First-principles data

Crystal  Symmetry  Case  Method  Remark  Result
InGa2N3  I-4m2  carbon-for-nitrogen substitution (CN) (next to 4 Ga), 6.67% C-doped, at a (001) biaxial strain of +2% (ordered structure's axes)  RPBE  doubtful: the moment doesn't fit the electron count, so bands are partly filled on this k-mesh  net spin moment of the cell 0.858 μB; largest spin moment on one atom 0.120 μB
AlOCl  Pmmn  sheet, 3 layers  r2SCAN  -  calculated band gap 6.8 eV